{"formula": "NiSi2", "sg": "Fm-3m", "case": "vacancy-mediated migration of Co, on Ni's site, paired with a vacancy of Ni", "xc": "optB86b-vdW on r2SCAN geometries", "remark": "not checked against measurements; an upper bound; activation energies built on it missed their lab check", "migration barrier in all three dimensions [eV]": 3.61, "energy of the highest solute–vacancy exchange transition state above the lowest-energy solute–vacancy pair [eV]": 3.54}
{"formula": "TiSi2", "sg": "Cmcm", "case": "W migration by the vacancy mechanism, on Ti's site, paired with a vacancy of Ti, axes a < c < b", "xc": "r²SCAN", "remark": "not checked against measurements; an upper bound; activation energies built on it missed their lab check", "Em along [100] [eV]": 5.49, "upper-bound migration barrier for diffusion in the (010) plane [eV]": 5.64, "upper limit on the migration energy for diffusion in all three dimensions [eV]": 6.97, "energy of the highest solute–vacancy exchange transition state above the lowest-energy solute–vacancy pair [eV]": 4.70}
{"formula": "diffusion of the pair of substitutional Zn and a vacancy on Si sites in bulk tetragonal MoSi2", "xc": "r²SCAN", "remark": "this method missed its lab check", "migration barrier Em [eV]": 0.64}
{"formula": "Ni2Si", "sg": "Pnma", "case": "Os diffusing interstitially, axes b < a < c", "xc": "optB86b-vdW on r2SCAN geometries", "remark": "not checked against measurements", "Em along [010] [eV]": 1.88, "formation energy of the highest transition state for Os migration, referenced to bulk Os [eV]": 5.46}
{"formula": "diffusion of the pair of substitutional Ge and a vacancy on Al sites in bulk CsCl-type IrAl", "xc": "RPBE", "remark": "not checked against measurements", "migration barrier Em [eV]": 2.31}
{"formula": "WC", "sg": "P-6m2", "case": "Ge diffusing interstitially", "xc": "PBEsol on r2SCAN geometries", "remark": "not checked against measurements", "in-plane migration barrier, (001) plane [eV]": 1.58, "upper limit on the migration energy for diffusion in all three dimensions [eV]": 5.36, "formation energy of the highest transition state for Ge migration, referenced to bulk Ge [eV]": 10.15, "energy of the true interstitial relative to the lowest-energy configuration, in which it occupies a host site [eV]": 0.46, "diffusion barrier between interstitial sites, excluding paths that rest on a host atom's site [eV]": 4.81}
{"formula": "wurtzite GaN", "sg": "P63mc", "case": "Mo diffusing interstitially, path: the lowest for long-range travel within one plane, charge +3", "xc": "DD-r2SCAN", "remark": "a change of spin could lower the barrier; a doubtful electronic state; not checked against measurements", "diffusion barrier [eV]": 2.22, "migration volume (positive if pressure raises the barrier) [Å³]": 3.7}
{"formula": "Ni3Si", "sg": "Pm-3m", "case": "Zr migration by the vacancy mechanism, on Ni's site, paired with a vacancy of Ni", "xc": "optB86b-vdW on r2SCAN geometries", "remark": "not checked against measurements; activation energies built on it missed their lab check", "migration barrier in all three dimensions [eV]": 1.21, "energy of the highest solute–vacancy exchange transition state above the lowest-energy solute–vacancy pair [eV]": 1.21}